Computed values

When NiPtAgCuAl4 [Pmm2] is calculated with DFT (r2SCAN), the atomic volume is 14.1 Å³ per atom.